Simulation summary

Calculations on SiSSe (space group Cmmm) with optPBE-vdW yield a volume per atom of 26.1 Å³ per atom.

Calculations on CdZn₃S₃Te (space group P3m1, no. 156) (at a pressure of 2 GPa) with Stillinger-Weber (force field) yield a volume per atom of 22.8 Å³ per atom.

Calculations on Ba2GaNbO6 (space group Fm-3m) (-1.5% biaxial strain in the (111) plane) with r2SCAN+D3(BJ)-ATM yield a volume per atom of 12.7 Å³ per atom.

With TM, we obtain for PtSi₂ (platinum silicide) (space group Pnnm, no. 58) a volume per atom of 15.6 Å³ per atom.